DFT results

HSE06-D3(BJ)//r²SCAN+rVV10 gives the etch step (*Si)SiF3 + HF(g) → *SiH + SiF4(g) (HF breaking the last Si-Si back bond; once the site has reacted with 2 HF) on (2×1) Si(100) with H on every dimer atom, one each (1.18 nm² supercell) (remark: r2SCAN+rVV10 missed its lab check on barriers) an intrinsic barrier from the adsorbed state of 1.63 eV, a transition state energy with respect to the separated reactants of 1.43 eV, a reverse barrier height referenced to the adsorbed products of 3.01 eV and an overall activation energy with desorption included, taken as the largest climb from any state to a later one of 1.63 eV.